Calculated properties

When C54 TiSi2 with Cl substituted on Ti sites at the (113) twin boundary (substituting on the most open Ti site, one solute atom per 0.72 nm², with a the shortest axis and c the longest) is calculated with r2SCAN meta-GGA (remark: not checked against measurements; the solute relaxes over 1 Å off that site), the solute segregation energy, referenced to a substitutional site in bulk TiSi2 (negative values favour segregation) is -2.61 eV.